Compound & Case & Functional & Result \\
\hline
[Au(CH2N5)2]- (solvent: water) & linear, singlet, ligand bound by 2 ring N; ligand, in any protonation state: 5-aminotetrazolate & B3LYP-D4/C-PCM with 12 explicit outer waters & mean bond length from Au to the ligand's ring N 2.026 Å; number of hydrogen bonds donated to the outer waters 1; number of hydrogen bonds accepted from the outer waters 8 \\
[Au(CH3N5)2(OH)2]⁺ cation in water & square planar, singlet, ligand bound by 2 ring N, protonated at ring N ×2; ligand, in any protonation state: 5-aminotetrazolate & B3LYP-D4/C-PCM with 12 explicit outer waters & mean bond length from Au to the ligand's ring N 2.038 Å; mean bond length from Au to hydroxide 1.974 Å; number of hydrogen bonds donated to the outer waters 5; number of hydrogen bonds accepted from the outer waters 3 \\